r²SCAN+U gives orthorhombic Li₅WBr₈ (space group No. 65) a ΔE_hull of 0.0 meV per atom and a mass density of 4.29 g cm⁻³.
DFT-HSE06 predicts that tetragonal AgCuF₃ (space group No. 139) has a largest sphere-integrated Cu moment magnitude of 0.81 Bohr magnetons.